First-principles data

α-cristobalite SiO₂(101) surface with 4.9 single silanol groups per nm², band of the O-H stretch of weakly hydrogen-bonded OH bonded to Si (the lower in wavenumber of 2 such; 2 modes per cell) at the reacting site before the step O-H* + SiMe3(OEt) → O-SiMe2(OEt)* + CH4, cell area 1.6 nm²
functional: r²SCAN+rVV10
remark: such values missed their lab check in r2SCAN+rVV10
harmonic wavenumber (intensity-weighted mean): 3696 cm-1
harmonic wavenumber with D in place of H: 2692 cm-1